[rev-vdW-DF2] Co(CO)3 adsorbed on O-precovered (2.7 nm⁻²) Si-terminated CoSi2(111), 1.12 nm² surface supercell (remark: the surface itself rearranges): Bader charge on the adsorbate (net) = -0.23 e, work function shift upon adsorption = -0.03 eV, upper end of the adsorbate's harmonic vibrational spectrum = 2043 1/cm
[r²SCAN with half a core hole] amorphous InGaZnO_x (In/Ga/Zn molar ratio 5/1/6), O atom (neighbours Zn at 1.99 Å (which has 4 O), In at 2.12 Å (5 O), In at 2.16 Å (5 O)), defect-free quenched configuration #2, spectral broadening 1 eV, measured ZnO peak used as the energy calibration standard (remark: not checked against measurements; a learned potential made the glass): O K-edge XANES peak height (absolute cross section, peak 1 of 4) = 1.10 Mb, O K-edge absorption cross section at the 2nd of 4 peaks = 0.79 Mb, maximum cross-section of the 3rd of 4 peaks in the O K-edge absorption spectrum = 0.88 Mb, O K-edge absorption cross section at the 4th of 4 peaks = 0.57 Mb
[scalar-relativistic r²SCAN] an isolated pair of neutral Be and Na atoms, lowest electronic state found, the interaction energy over the bare nuclei's repulsion (remark: not checked against measurements): screening function Φ(R = 1.2 Å) = 0.0162, screening function Φ(R = 1.3 Å) = 0.0137, screening function Φ(R = 1.4 Å) = 0.0116, screening function Φ(R = 1.5 Å) = 0.00978, screening function Φ(R = 1.6 Å) = 0.00813, screening function Φ(R = 1.8 Å) = 0.00533
[HSE06] triclinic Ge4Se3S (P-1, #2), F_{i}, atomically ordered alloy, each species in equilibrium with its pure elemental phase (remark: a lower state may be missing; not checked against measurements): ΔH_f (E_F = E_VBM + E_g/2) = -2.26 eV, defect charge state q (E_F at midgap) = 1 e, formation energy at the VBM for charge state +1 = -3.00 eV, formation energy at the VBM for charge state -1 = -1.13 eV